DFT results

* cubic MnRh<sub>2</sub>Al(110) [Fm-3m, #225], 6.3 Å thick film: DFT-LDA work function 4.68 eV